DFT results

bare, unpassivated (-111) surface of the monoclinic polymorph of HfO<sub>2</sub>, F atom (bonded to B) of intact adsorbed BF3, coverage 0.76 per nm² by PBEsol ΔSCF on r2SCAN+rVV10 geometries (remark: not checked against measurements) -> ΔBE(F 1s) vs. F bonded to B in BF<sub>3</sub>(g) -3.50 eV
unfunctionalized (10-10) face of ZnO in the wurtzite structure, F atom (in F5Mo; bonded to Mo, and to Zn of the surface; F-Mo 2.09 Å, F-surface Zn 1.94 Å) of reacted MoF6 (split into F5MoO (with O from the slab, on Zn) and F (on Zn)), coverage 0.75 per nm² by r2SCAN ΔSCF on r2SCAN+rVV10 geometries (remark: not checked against measurements; other products may be lower) -> ΔBE(F 1s) vs. F bonded to Mo in MoF<sub>6</sub>(g) -3.41 eV, initial-state component of the F 1s binding energy shift with respect to F bound to Mo in gaseous MoF<sub>6</sub> -2.58 eV, F 1s core-level shift minus its initial-state part, relative to F bonded to Mo in gas-phase MoF<sub>6</sub> -0.83 eV